Calculated properties

We ran r²SCAN on an unsupported (100) film with a thickness of 3.13 nm, made of Ru-Al compound RuAl (Pm-3m) (21-atomic-layer slab with two Al-terminated surfaces) and found that its DOS at E_F is 0.663 states/(eV atom).
We ran RPBE on rescaled r2SCAN geometries on an unsupported (100) film with a thickness of 0.49 nm, made of nickel silicide (Ni2Si) (Pnma) (12 atomic layers, symmetric Ni termination, as-cut d_12 = 0.63 Å to the subsurface Ni layer) and found that its DOS at E_F is 0.834 states/(eV atom).
We ran GGA-PBEsol on V randomly substituted for Si in vanadium silicide (VSi2) (P6222) (c = 12.2/100 per lattice site, or 18% relative to Si sites only) and found that its DOS at E_F is 0.59 states/(eV atom).
We ran LDA on PBEsol geometries on Co randomly substituted for Si in cobalt silicide (CoSi) (P213) (12% Si-site defects, equivalent to 6.2 in every 100 lattice sites, spins initialized ferromagnetically) and found that its DOS at E_F is 0.77 states/(eV atom).
When an unsupported (112) film with a thickness of 0.67 nm, made of tantalum arsenide (TaAs) (I41md) (thickness: 6 atomic layers, surfaces: nonequivalent, top termination: Ta) is calculated with PBEsol + non-self-consistent spin-orbit coupling on rescaled r2SCAN geometries (remark: functionals differ widely on its moments), the DOS at E_F is 0.773 states/(eV atom).
We ran r2SCAN on PBEsol geometries on randomly located silicon vacancy defects (V_Si) in cobalt silicide (CoSi2) (Fm-3m) (c = 5.8/100 per lattice site, or 9% relative to Si sites only) and found that its DOS at E_F is 0.36 states/(eV atom).
We ran r2SCAN on PBEsol geometries on randomly placed Si atoms on Ir sites in Ir (Fm-3m) (12.0 per 100 lattice sites) and found that its DOS at E_F is 0.77 states/(eV atom).
When randomly located nitrogen interstitial defects (N_i) in Ir-Al compound IrAl (Pm-3m) (2.8 per 100 host sites, initial site from a DFT search) is calculated with LDA on PBEsol geometries (remark: the interstitials may not be on their most stable site; many interstitials left their starting site), the DOS at E_F is 0.20 states/(eV atom).
We ran GGA-PBEsol on Ni randomly substituted for Si in nickel silicide (NiSi2) (Fm-3m) (c = 5.8/100 per lattice site, or 9% relative to Si sites only) and found that its DOS at E_F is 0.28 states/(eV atom).
When a free-standing 1.78 nm thick (110) film of Mo (Im-3m) (8 atomic layers, with 7.1 N atoms/nm² adsorbed in an ordered layer on the top face) is calculated with PBEsol on rescaled r2SCAN geometries, the N(E_F) per atom of the conductor is 0.650 states/(eV atom).
When a freestanding [0001]-oriented nanowire, 0.73 nm in diameter, of Os (P63/mmc) (13 atoms/cell) is calculated with PBEsol + non-self-consistent spin-orbit coupling on rescaled r2SCAN geometries (remark: functionals differ widely on its moments), the DOS at E_F is 1.72 states/(eV atom).
When randomly located oxygen interstitial defects (O_i) in titanium silicide (TiSi) (Pnma) (c = 6.2/100 per lattice site) is calculated with r2SCAN on PBEsol geometries, the DOS at E_F is 0.36 states/(eV atom).
We ran GGA-PBEsol on O randomly substituted for C in tungsten carbide (WC) (P-6m2) (c = 5.9/100 per lattice site, or 12% relative to C sites only) and found that its DOS at E_F is 0.24 states/(eV atom).
We ran GGA-PBEsol on H randomly substituted for N in tungsten nitride (W2N) (I41/amd) (c = 3.1/100 per lattice site, or 9% relative to N sites only) and found that its DOS at E_F is 0.50 states/(eV atom).
When an unsupported (001) film with a thickness of 3.06 nm, made of nickel silicide (NiSi) (Pnma) (44-atomic-layer slab, Si-terminated on both sides, unrelaxed spacing of 0.59 Å to the subsurface Ni layer) is calculated with PBEsol on rescaled r2SCAN geometries (remark: a slightly lower magnetic state may exist), the DOS at E_F is 0.333 states/(eV atom).
When randomly located silicon vacancy defects (V_Si) in titanium silicide (TiSi2) (Fddd) (c = 11.9/100 per lattice site, or 18% relative to Si sites only) is calculated with LDA on PBEsol geometries (remark: the lattice partly rebuilt itself on relaxing; a cell changed shape, which a film might not allow; not fully relaxed), the DOS at E_F is 0.55 states/(eV atom).
We ran GGA-PBEsol on O randomly substituted for N in zirconium nitride (ZrN) (Fm-3m) (c = 12.0/100 per lattice site, or 24% relative to N sites only) and found that its DOS at E_F is 0.33 states/(eV atom).
We ran LDA on PBEsol geometries on amorphous HfSi (melt-quenched) (remark: a learned potential made the glass) and found that its DOS at E_F is 0.50 states/(eV atom) and its energy above the Pnma crystal is 0.344 eV/atom.
When an unsupported (100) film with a thickness of 0.76 nm, made of Rh (Fm-3m) (thickness: 4 atomic layers, adsorbate: Cl (ordered, top side only), coverage: 6.9 atoms/nm²) is calculated with PBEsol on rescaled r2SCAN geometries, the N(E_F) per atom of the conductor is 1.64 states/(eV atom).
We ran r2SCAN on rescaled PBEsol geometries on a freestanding [2-1-10]-oriented nanowire, 0.46 nm in diameter, of Co (P63/mmc) (4 atoms/cell) and found that its DOS at E_F is 0.971 states/(eV atom).
When anti-site disordering in Al-Li compound Al3Li (Pm-3m) (chemical long-range order 0.74 on a scale from 0 for random to 1 for ordered) is calculated with LDA on PBEsol geometries, the DOS at E_F is 0.35 states/(eV atom) and the energy per atom relative to the perfect crystal is 0.022 eV atom⁻¹.
When an unsupported (10-10) film with a thickness of 1.27 nm, made of tantalum nitride (TaN) (P-6m2) (thickness: 10 atomic layers, surfaces: nonequivalent, top termination: Ta) is calculated with RPBE on rescaled r2SCAN geometries (remark: a slightly lower magnetic state may exist), the DOS at E_F is 0.369 states/(eV atom).
When randomly located niobium vacancy defects (V_Nb) in Al-Nb compound Al3Nb (I4/mmm) (DO22 structure, 3.1 defects/100 lattice sites = 12% of Nb positions) is calculated with GGA-PBEsol, the DOS at E_F is 0.19 states/(eV atom).
When an unsupported (110) film with a thickness of 2.32 nm, made of Rh-Al compound RhAl (Pm-3m) (11 monolayers) is calculated with PBEsol on rescaled r2SCAN geometries, the DOS at E_F is 0.257 states/(eV atom).